Simulation summary

Crystal	Symmetry	Functional	Result
Ta-Zn-Al compound TaZn2Al	P4/mmm	r²SCAN	average QTAIM atomic volume of Ta 18.2 Å3; average QTAIM atomic volume of Zn 15.0 Å3; average QTAIM atomic volume of Al 11.3 Å3
lanthanum yttrium selenide LaYSe2	R-3m	r²SCAN+rVV10	average QTAIM atomic volume of La 23.7 Å3; average QTAIM atomic volume of Y 16.0 Å3; average QTAIM atomic volume of Se 31.7 Å3
TiNiPd	C2/m	r²SCAN	average QTAIM atomic volume of Ti 9.4 Å3; average QTAIM atomic volume of Ni 13.6 Å3; average QTAIM atomic volume of Pd 18.0 Å3
Ni-Zn-Al compound Ni3Zn2Al8	Cmmm	r²SCAN	average QTAIM atomic volume of Ni 23.1 Å3; average QTAIM atomic volume of Zn 26.1 Å3; average QTAIM atomic volume of Al 9.0 Å3
Fe-Rh-Ir compound Fe4Rh15Ir	P4/mmm	r²SCAN	average QTAIM atomic volume of Fe 9.9 Å3; average QTAIM atomic volume of Rh 14.4 Å3; average QTAIM atomic volume of Ir 15.1 Å3
V-Cr-Rh compound VCrRh2	P4/mmm	r²SCAN	average QTAIM atomic volume of V 9.8 Å3; average QTAIM atomic volume of Cr 10.3 Å3; average QTAIM atomic volume of Rh 16.9 Å3
rhodium iridium antimonide RhIrSb6	C2/m	r²SCAN+rVV10	average QTAIM atomic volume of Rh 19.7 Å3; average QTAIM atomic volume of Ir 22.6 Å3; average QTAIM atomic volume of Sb 26.0 Å3
FrMgPO4·6H2O	F-43m	r²SCAN	average QTAIM atomic volume of Fr 43.7 Å3; average QTAIM atomic volume of Mg 4.6 Å3; average QTAIM atomic volume of H 1.6 Å3; average QTAIM atomic volume of P 2.9 Å3; average QTAIM atomic volume of O 17.5 Å3
scandium iron carbide ScFe3C	Pm-3m	r²SCAN	average QTAIM atomic volume of Sc 10.3 Å3; average QTAIM atomic volume of Fe 13.3 Å3; average QTAIM atomic volume of C 9.8 Å3
Pt-Ag-Au compound PtAg4Au3	C2/m	r²SCAN	average QTAIM atomic volume of Pt 18.3 Å3; average QTAIM atomic volume of Ag 15.8 Å3; average QTAIM atomic volume of Au 18.2 Å3
Nb-Ru-Au compound NbRuAu	Cmcm	r²SCAN	average QTAIM atomic volume of Nb 13.3 Å3; average QTAIM atomic volume of Ru 17.2 Å3; average QTAIM atomic volume of Au 18.4 Å3
Mg-Mn-Pd-Pt compound MgMnPdPt	I-4m2	r²SCAN	average QTAIM atomic volume of Mg 5.2 Å3; average QTAIM atomic volume of Mn 11.5 Å3; average QTAIM atomic volume of Pd 19.8 Å3; average QTAIM atomic volume of Pt 24.3 Å3
Ba3Te2S	P-3m1	r²SCAN+rVV10	average QTAIM atomic volume of Ba 29.2 Å3; average QTAIM atomic volume of Te 54.1 Å3; average QTAIM atomic volume of S 40.3 Å3
cerium nickel silicide Ce3NiSi3	Imm2	r²SCAN	average QTAIM atomic volume of Ce 22.7 Å3; average QTAIM atomic volume of Ni 17.1 Å3; average QTAIM atomic volume of Si 23.0 Å3
zinc monoarsenide	Cm	r²SCAN	average QTAIM atomic volume of Zn 15.4 Å3; average QTAIM atomic volume of As 25.9 Å3
Na3Cr(CO3)(PO4)	P2_1/m	r²SCAN+U	average QTAIM atomic volume of Na 8.5 Å3; average QTAIM atomic volume of Cr 10.9 Å3; average QTAIM atomic volume of C 3.5 Å3; average QTAIM atomic volume of P 2.8 Å3; average QTAIM atomic volume of O 15.9 Å3
Ta3SeI4Br3	P3m1	r²SCAN+rVV10	average QTAIM atomic volume of Ta 14.9 Å3; average QTAIM atomic volume of Se 28.5 Å3; average QTAIM atomic volume of I 37.8 Å3; average QTAIM atomic volume of Br 31.0 Å3
Sc-Rh-Pd compound ScRhPd2	P4/mmm	r²SCAN	average QTAIM atomic volume of Sc 9.6 Å3; average QTAIM atomic volume of Rh 17.6 Å3; average QTAIM atomic volume of Pd 17.1 Å3
Y-Ti-Bi compound YTi3Bi4	Fmmm	r²SCAN	average QTAIM atomic volume of Y 17.8 Å3; average QTAIM atomic volume of Ti 13.4 Å3; average QTAIM atomic volume of Bi 32.7 Å3
ordered Ba0.5Sr0.5Au	P4/mmm	r²SCAN	average QTAIM atomic volume of Ba 27.2 Å3; average QTAIM atomic volume of Sr 19.6 Å3; average QTAIM atomic volume of Au 35.8 Å3
zirconium nitride Zr7N8	P-1	r²SCAN	average QTAIM atomic volume of Zr 11.2 Å3; average QTAIM atomic volume of N 13.9 Å3
TaRhAu2	I-4m2	r²SCAN	average QTAIM atomic volume of Ta 13.0 Å3; average QTAIM atomic volume of Rh 16.0 Å3; average QTAIM atomic volume of Au 17.8 Å3
CaPdBN	P4/nmm	r²SCAN	average QTAIM atomic volume of Ca 12.5 Å3; average QTAIM atomic volume of Pd 17.2 Å3; average QTAIM atomic volume of B 5.5 Å3; average QTAIM atomic volume of N 18.6 Å3
Ba-Mg compound BaMg11	I4_1/amd	r²SCAN	average QTAIM atomic volume of Ba 32.7 Å3; average QTAIM atomic volume of Mg 25.0 Å3
thallium mercury bromide Tl2HgBr4	C2/m	r²SCAN+rVV10	average QTAIM atomic volume of Tl 31.2 Å3; average QTAIM atomic volume of Hg 21.6 Å3; average QTAIM atomic volume of Br 35.1 Å3
Ca-Rh-Sn compound Ca8Rh2Sn	C2/m	r²SCAN	average QTAIM atomic volume of Ca 18.5 Å3; average QTAIM atomic volume of Rh 57.5 Å3; average QTAIM atomic volume of Sn 66.4 Å3
strontium rhodium antimonide Sr2Rh3Sb	P6_3/mmc	r²SCAN	average QTAIM atomic volume of Sr 17.1 Å3; average QTAIM atomic volume of Rh 21.8 Å3; average QTAIM atomic volume of Sb 22.9 Å3
scandium silver carbide Sc3AgC	Pm-3m	r²SCAN	average QTAIM atomic volume of Sc 12.1 Å3; average QTAIM atomic volume of Ag 37.5 Å3; average QTAIM atomic volume of C 18.1 Å3
Ti(TeO3)2	P2_1/c	r²SCAN	average QTAIM atomic volume of Ti 6.8 Å3; average QTAIM atomic volume of Te 19.4 Å3; average QTAIM atomic volume of O 15.4 Å3
barium calcium uranium oxide Ba2CaUO6	C2/m	r²SCAN	average QTAIM atomic volume of Ba 24.0 Å3; average QTAIM atomic volume of Ca 11.4 Å3; average QTAIM atomic volume of U 13.8 Å3; average QTAIM atomic volume of O 15.1 Å3
Mg-Pd-Bi compound Mg3PdBi	P2_1/m	r²SCAN	average QTAIM atomic volume of Mg 7.7 Å3; average QTAIM atomic volume of Pd 38.1 Å3; average QTAIM atomic volume of Bi 47.9 Å3
ruarsite (RuAsS)	P21/c	r²SCAN	average QTAIM atomic volume of Ru 14.6 Å3; average QTAIM atomic volume of As 17.3 Å3; average QTAIM atomic volume of S 16.8 Å3